Calculated properties

[ωB97M-V/SMD//B3LYP-D4] Si–Si bond breaking in Si(OH)3–Si(OH)3 by the F⁻ ion in aqueous medium, a molecular cluster model of silicon, 3 extra explicit H2O, [etchant] = 1 M, associative pathway (remark: this method missed its lab check): electronic energy ΔE of the product complex referenced to the free reactants = -202.5 kJ/mol
[LDA on PBEsol geometries] CoAl [Pm-3m], randomly located carbon interstitial defects (C_i), c = 2.8/100 per lattice site, FM starting guess: Fermi-level DOS per atom = 0.61 states/(eV atom)
[r2SCAN+rVV10] niobium cluster (n = 2) on a bare AlN(10-10) substrate, minimum-energy configuration found, non-reacted with the surface (remark: this method missed its lab check): E_b/n relative to isolated adatoms (positive = attractive) = 0.61 eV, adatom detachment energy (one atom, final state an isolated adatom) = 1.21 eV, energy per atom relative to the bulk metal = 2.42 eV, E_bind per atom, free-atom reference (positive = stable) = 4.34 eV
[ωB97M-V/C-PCM//B3LYP-D4] Ge–Sn oxidation by H2O2(aq) in GeSn modeled as the GeH2(OH)-SnH3 cluster, 3 extra explicit H2O, [etchant] = 1 M, one-step oxidation, not the lowest path found (remark: this method missed its lab check): Gibbs free energy barrier at 25 °C (largest rise from the reactants or any preceding minimum) = 134.1 kJ/mol
[DD-PBE0 on HSE06 geometries] HfO2 [Pca21], W-for-Hf substitution (W_Hf), charge -2, spin 1, about C1 symmetry, nucleus: Hf with 7 O at 2.05 to 2.24 Å, 3.39 Å from the atom with the most spin (remark: hardly checked against measurements for such a metal; this charge is never the stable one; the electron may be partly the host's own; the isotropic part lacks core polarization): ¹⁷⁷Hf isotropic hyperfine parameter a_iso = 14.0 MHz, ¹⁷⁷Hf anisotropic hyperfine parameter b (A∥ = a + 2b) = -0.36 MHz
[harmonic transition-state theory on rev-vdW-DF2] Cl transfer from adsorbed SiBrCl3 to the Si/Ti-terminated C54-TiSi2(131) surface (unit cell with a < b < c) to give SiBrCl2* and Cl* (remark: this method missed its lab check on barriers): base-10 logarithm of the forward reaction rate constant in s⁻¹ at 200 °C = 12.5, base-10 logarithm of the forward reaction rate constant in s⁻¹ at 300 °C = 12.6, base-10 logarithm of the forward reaction rate constant in s⁻¹ at 400 °C = 12.6, log10(k_rev/s⁻¹) at 300 °C, per site at unit coverages = -10.5, log10 of the reactive sticking coefficient at 300 °C = 0.0
[rev-vdW-DF2] CH2CCHC adsorbed on the Al/Ru termination of RuAl(110): net adsorbate charge (Bader partitioning of the electron density) = -1.54 e, Δφ on adsorption at 1.01 nm² per adsorbate = -0.35 eV, upper end of the adsorbate's harmonic vibrational spectrum = 3049 1/cm
[binary-encounter-Bethe (BEB) theory on G0W0 levels//ωB97X-D3(BJ)] gaseous Ni(allyl)(hfac), name: (allyl)(hexafluoroacetylacetonato)nickel (remark: not checked against measurements): total electron-impact ionization cross section at 70 eV = 28.3 Å², total electron-impact ionization cross section at 100 eV = 29.6 Å², total electron-impact ionization cross section at 200 eV = 26.4 Å², total electron-impact ionization cross section at 500 eV = 17.2 Å², total electron-impact ionization cross section at 1000 eV = 10.9 Å²
[HSE06 on r2SCAN geometries] cubic BN (F-43m) with S on 6.25% of the N sites (5.3×10²¹ cm⁻³), periodic array of neutral dopants, at the undoped r2SCAN lattice, no spin-orbit coupling (remark: this method missed its lab check): electron optical mass = 0.478 m₀, unscreened plasma frequency = 3.92 eV
[PBEsol ΔSCF on r2SCAN+rVV10 geometries] bare Ta(110), C atom (in C2H5Ga; bonded to 3 H and C) of reacted GaEt3 (split into C2H5Ga (on Ta), C2H5 (on Ta), C2H4 (on Ta) and H (on Ta)), coverage 0.81 per nm² (remark: not checked against measurements; other products may be lower; the hole is probably overscreened in this small cell; a charge-transfer final state, so the main line may lie higher): ΔBE (C 1s, adsorbate-free surface WF added) vs. C bonded to 3 H and C in TEGa gas = -0.57 eV
[hybrid DFT (HSE06)] diamond cubic Si [Fd-3m], Au on Si's site next to In on Si's site, charge 0, spin 1, about C3v symmetry, nucleus: Si with 4 Si at 2.35 to 2.36 Å, 5.72 Å from the atom with the most spin, mean of 3 alike (remark: the ground state is unsure; the isotropic part lacks core polarization): smallest-magnitude principal value of the ²⁹Si hyperfine tensor = -4.33 MHz, ²⁹Si A-tensor principal component of second-largest magnitude = -4.51 MHz, largest-magnitude principal value of the ²⁹Si hyperfine tensor = -9.01 MHz
[binary-encounter-Bethe (BEB) theory on G0W0 levels//ωB97X-D3(BJ)] gaseous HfCl(OEt), name: chloro(ethoxo)hafnium (remark: not checked against measurements; the spin-orbit correction may lower a closed shell slightly too much): total electron-impact ionization cross section at 50 eV = 15.8 Å², total electron-impact ionization cross section at 70 eV = 16.4 Å², total electron-impact ionization cross section at 100 eV = 15.7 Å², total electron-impact ionization cross section at 200 eV = 12.3 Å², total electron-impact ionization cross section at 500 eV = 7.14 Å², total electron-impact ionization cross section at 1000 eV = 4.32 Å²
[r2SCAN+rVV10] polar Pca2₁ phase of HfO2 with 6.25 cat.% La and 6.25 cat.% Ta, (001) layer under equibiaxial strain of +2%, one Hf28La2Ta2O64 special quasi-random cell, domain-wall-free switching with interchange of spacer and polar sublayers (remark: not checked against measurements): energy difference between the reversed and initial states at fixed dopant positions = -4.0 meV per formula unit, spontaneous polarization P_s (half the switched charge along c) = 43.7 μC cm⁻²
[ωB97M-V/SMD//B3LYP-D4] reaction of H3O⁺(aq) with the Nb2O5 model cluster NbO(OH)2-ONbO(OH)2 that hydrolyzes the Nb–O bond, hydrolytic pathway, 1 M etchant, 3 added explicit waters (remark: this method missed its lab check; includes the metal's uptake of water; the metal may hold too few waters; forms with a further bridge, which can be much lower, were left out): ΔE_elec of the reactant complex vs. separated reactants = -117.6 kJ/mol, electronic energy change from isolated reactants to the transition state for niobium–oxygen bond cleavage = -77.6 kJ/mol, electronic energy ΔE of the product complex referenced to the free reactants = -81.8 kJ/mol
[HSE06-D3(BJ)] pristine MgO(100), band of the Si-C stretch of CH3 bonded to Mg and Si (mixed with the symmetric Si-C stretch of CH3 bonded to Si; one mode per cell) at the reacting site after the step SiMe3(NMe2) → SiMe3* + NMe2*, cell area 1.4 nm² (remark: not checked against measurements; the product may have lower forms): out-of-plane IR intensity per cell = 3.6 km/mol
[optB86b-vdW on r2SCAN geometries] NbAl3 [I4/mmm], Bi on Al's site, the lowest of the inequivalent sites (remark: not checked against measurements): dissolution energy of Bi with elemental bulk Bi and Al as reference states = 2.31 eV
[r2SCAN+rVV10] hydroxylated monoclinic-phase ZrO2(001) at 7.5 bridging OH per nm², reaction O-H* + O-Ta(NMe2)4* → (O)2Ta(NMe2)3* + HNMe2 (later ligand exchange; following O-H* + Ta(NMe2)5 → O-Ta(NMe2)4* + HNMe2; the grafted Ta is bonded to two O of the surface), 1.07 nm² supercell (remark: not checked against measurements; other bonds change too): energy of reaction including desorption of the gaseous product = 0.24 eV, desorption energy of the gas-phase product = 0.65 eV
[PBEsol on rescaled r2SCAN geometries] Os [P63/mmc], freestanding 1.08-nm-thick (0001)-oriented thin film, 5 layers of atoms, upper face decorated with ordered chlorine adatoms (7.7 nm⁻²), J ∥ [11-20], T = 300 K (remark: not checked against measurements; the adsorbed atoms are so close that they probably repel and overlap): ballistic conductance per unit width G/W = 15.1 G₀/nm, ballistic conductance normalised to cross-sectional area = 1.09 ×10¹⁵ S/m², ballistic conductance per unit area normalised by its bulk value = 0.915, conductivity relative to bulk at the same constant relaxation time = 0.630, ballistic conductance ratio G/G_clean (same crystallographic direction) = 0.681
[DFT (r2SCAN)] θ-Al2O3 [C2/m], interstitial Ar, in the lowest form on its migration path (remark: not checked against measurements): relaxation volume in charge state 0 = 18.6 Å^3
[DFT (r2SCAN)] low-density amorphous InGaZnO4 (5.24 g/cm³), O atom (bonded to 2 In and 1 Zn; 4.00 Å from the defect) at interstitial H (charge +1; as a hydroxyl; nearest metals Ga at 2.4 Å, Ga at 2.6 Å, In at 2.8 Å, In at 3.1 Å and Zn at 3.3 Å) (remark: such values missed their lab check; a learned potential made the glass; includes a lasting rearrangement of the glass): ¹⁷O C_Q = 5.40 MHz, η_Q = 0.58
[hybrid DFT (HSE06)] wurtzite ZnO [P63mc], Cu-for-Zn substitution paired with a S-for-O substitution (Cu_Zn–S_O), charge +1, spin 1, about Cs symmetry, nucleus: Cu with 3 O at 1.88 to 1.90 Å and 1 S at 2.24 Å, part of the defect and with the most spin (remark: not checked against measurements): e²Qq/h for ⁶³Cu = -28.4 MHz, quadrupolar asymmetry parameter η_Q = 0.43
[transition-state theory on HSE06-D3(BJ)//r2SCAN+rVV10 with a ωB97M-V cluster correction] H/Ge(111) at a coverage of one H on every top-layer Ge atom, etch step (*Ge)GeBr3 + H2O(g) → *GeH + GeBr3(OH)(g) (H2O breaking the last Ge-Ge back bond), 1.25 nm² surface cell (remark: r2SCAN+rVV10 missed its lab check on barriers; a barrierless path may exist; a lower path may exist; its electronic state is in doubt): common logarithm of the rate in s⁻¹ per empty site for crossing the barrier from the gas at 1 Torr and 25 °C = -37.0, common logarithm of the rate in s⁻¹ per empty site for crossing the barrier from the gas at 1 Torr and 250 °C = -20.1, common logarithm of the rate in s⁻¹ per empty site for crossing the barrier from the gas at 1 Torr and 600 °C = -11.0, log10 of the rate constant in s⁻¹ for reaction from the adsorbed state at 25 °C = -31.5, log10 of the rate constant in s⁻¹ for reaction from the adsorbed state at 250 °C = -13.4
[HSE06 ΔSCF on r2SCAN+rVV10 geometries] OH-terminated α-cristobalite SiO2(101) bearing 4.9 single Si–OH groups per square nanometer, C atom (in C10H10LaO3; bonded to H and 2 C; C-C 1.38 to 1.49 Å) of the adsorbed product of the step O-La(C5H5)2* + O3 → O-La(C5H5)(C5H5O3)* (earlier: LaCp3 binds at O-H and loses Cp as CpH), adsorbed at an areal density of 0.61/nm² (remark: not checked against measurements; the product may have lower forms; less sure, as electrons probably drifted into a level that the hole pulls down): core-level C 1s binding-energy shift (relative to C bonded to H, 2 C and La in gaseous LaCp3) = -1.03 eV
[r2SCAN+rVV10] vitreous MgAl2O4, one H2O molecule, diffusion bottleneck in a single cell, its center 1.09 Å from the closest atom of the guest-free glass, closest contact d(H–O) = 1.47 Å (remark: not checked against measurements; a learned potential made the glass; bonds of the glass change; for the intact gas, which may also react with the glass; the gas reacts beyond the saddle): permeation barrier (highest point on the lowest-barrier path through the glass, relative to the free gas) = 2.42 eV, diffusion barrier (highest point on the lowest-barrier path through the glass, relative to the lowest-energy site) = 2.71 eV, change in the permeation barrier due to zero-point motion = 0.13 eV
[DFT (r2SCAN)] amorphous indium gallium zinc oxide with an atomic ratio of In:Ga:Zn = 4:2:3, O atom (of a hydroxyl; neighbours Zn at 1.99 Å (which has 4 O), In at 2.24 Å (4 O), In at 2.44 Å (6 O); H at 0.973 Å; 0.97 Å from the defect) at interstitial H (charge -1; as a hydroxyl; nearest metals Zn at 2.4 Å, In at 2.7 Å, In at 2.8 Å, In at 2.8 Å and Ga at 3.4 Å) (remark: such values missed their lab check; a learned potential made the glass; it may ionize in a larger cell; metals trap two of the electrons, and in HSE06 such forms are almost never as stable as charge +1; includes a lasting rearrangement of the glass): ¹⁷O C_Q = -6.26 MHz, η_Q = 0.38
[harmonic transition-state theory on RPBE//rev-vdW-DF2] decomposition of adsorbed Ru(CH2CHCHCH2)(CO)2 to adsorbed Ru(CO)2 and adsorbed CH2CHCHCH2 on the Ru(0001) surface (remark: a ligand is bound by another atom than usual; the saddle has no imaginary mode on a rigid slab): log10(k_rev/s⁻¹) at 300 °C, per site at unit coverages = 9.2
[hybrid DFT (HSE06)] ordered Hf0.5Zr0.5O2 [Pc], La-for-Hf substitution paired with a W-for-Hf substitution (La_Hf–W_Hf), polar orthorhombic phase, Hf and Zr in alternate (001) planes, charge -2, spin 3/2, about C1 symmetry, nucleus: W with 6 O at 2.07 to 2.19 Å, part of the defect and with the most spin: local spin population from Voronoi analysis = 2.195 electrons, l = 0 projected spin population in the atom's PAW sphere = 0.125 electrons, p contribution to the site's PAW-sphere spin magnetisation = 0.005 electrons, atomic d spin population ρ_d (PAW sphere) = 2.036 electrons, f-orbital spin population in the atom's PAW sphere = 0.002 electrons
[DFT (r2SCAN)] amorphous In-Zn oxide (In:Zn = 1:2), H atom (neighbours Zn at 1.64 Å (which has 4 O), In at 1.83 Å (4 O); nearest O at 2.55 and 2.57 Å) at interstitial H (charge -1; as H on metal; nearest metals Zn at 1.6 Å, In at 1.8 Å, Zn at 2.3 Å, Zn at 3.3 Å and In at 3.4 Å) (remark: such values missed their lab check, which had only other elements; a learned potential made the glass; usually not the lowest form at this charge): C_Q(²H) = 0.059 MHz, η_Q = 0.48
[DFT (r2SCAN)] GaSb (F-43m) with Se on 6.25% of the Sb sites (1.1×10²¹ cm⁻³), periodic array of neutral dopants, at the undoped r2SCAN+rVV10 lattice, no spin-orbit coupling (remark: the same calculation in HSE06 missed its lab check): computed doping-induced change in the separation of the host-like conduction and valence band edges = -0.231 eV
[r2SCAN on r2SCAN+rVV10 geometries] β-Si3N4(0001) with 6.0 NH2 and 6.0 NH per nm², C atom (in a molecule with no bond to the surface; bonded to 3 H and C) of intact adsorbed Si(nPr)(OMe)3, coverage 0.67 per nm²: C Bader charge (ground state) = -0.03 e, Bader charge of C with the core hole (hole charge included) = -1.11 e, adsorbate's uptake of Bader electrons in response to core ionisation (overstates the charge transfer) = 0.05
[HSE06 on r2SCAN geometries] AlAs [F-43m], Mg substituting for Al at the Al core of a 90° Shockley partial, Burgers vector 1/6⟨112⟩, line along ⟨110⟩, glide plane (111), core structure: glide set, with the double-period reconstruction, one defect per 16.1 Å of line (remark: not checked against measurements): stable q (core site, E_F − E_V = E_g/2) = 1 e, equilibrium charge state q in the bulk for E_F = E_VBM + E_g/2 = -1 e
[DFT (r2SCAN)] initially clean Cu(110) with 2.8 S atoms added per nm², recoil ejection of S from the surface, primary knock-on atom S in the topmost position, 5 S–Cu bonds to the slab, directed along the normal toward vacuum, 0.72 nm² cell, 0 K: mean length of its S-Cu bonds to the surface before the kick = 2.35 Å, pre-kick Bader charge of the kicked S = -0.73 e, mean Bader charge ⟨q_Cu⟩ of its bonding partners before the recoil = 0.13 e